Computed values

Task: estimate the DFT (r2SCAN) result for zinc-blende iridium mononitride.
Answer: net magnetization 0.00 μB per atom

Q: What does DD-r²SCANH with spin-orbit coupling give for fluorite zirconia?
A: The DD-r²SCANH direct–fundamental gap difference Eg,dir − Eg is 0.38 eV.

Q: What does hybrid DFT (HSE06) give for AlVO4 [P-1]?
A: The calculated direct band gap is 4.76 eV.

Q: What does DFT (r2SCAN) give for ZnNi₃N [#221]?
A: The formation energy from the elements is -0.17 eV per atom.

Q: What does hybrid DFT (HSE06) give for BeZn₃S₄ [#6]?
A: The calculated Eg is 3.93 eV.

Q: What does DFT (LDA) give for Li₅S₂Cl [#156]?
A: The absorption length at 30.4 nm (TDDFT) is 658.2 nm, the absorption length at 58.4 nm (TDDFT) is 23.6 nm, the 30.4 nm reflectivity calculated with time-dependent DFT is 0.10 %, the 58.4 nm reflectivity calculated with time-dependent DFT is 4.2 % and the attenuation length at λ = 30.4 nm normalized to its value at λ = 58.4 nm is 27.8.

Q: What does hybrid DFT (HSE06) give for Be₂Pt [#225]?
A: The crystal density is 9.36 g cm⁻³.

Q: What does r²SCAN+rVV10 give for BaCu2Sb2 [I4/mmm]?
A: The planar-surface αs is 51 %, the localised surface plasmon Q factor (−ε1/ε2) for 1550 nm light is 1.08, the power reflection coefficient at 1550 nm is 64 %, the visible light transmittance of a film 10 nm thick is 26 %, the ΔR between polarizations at 1550 nm is 52 points and the intermediate-to-maximum principal plasma frequency ratio is 1.

Task: estimate the DFT (r2SCAN) result for Bi₃Ti₃KTe [#42].
Answer: rms electron velocity at the Fermi level 3.29 10⁵ m/s and middle plasma frequency divided by the lowest 5.6

Q: What does DFT (r2SCAN) give for BiPb₃ [#63]?
A: The crystal density is 10.78 g cm⁻³, the ΔE vs. competing phases is 18 meV atom⁻¹, the cohesion energy is 2.67 eV per atom and the electronic density of states at the Fermi level N(EF) is 0.51 per eV per atom.

Q: What does r²SCAN, for the best-conducting or the mean polarisation give for Ba₂N₃ [#2] (wavelength: 633, thickness: 10)?
A: The lowest plasmon energy for the most conductive or the average polarisation is 3.29 eV.

Task: estimate the DFT (r2SCAN) result for Na2Pd4CdIn [P4/mmm].
Answer: crystal density 8.52 g cm⁻³, ΔE vs. competing phases 52 meV atom⁻¹, cohesion energy 3.10 eV per atom and electronic density of states at the Fermi level N(EF) 0.22 per eV per atom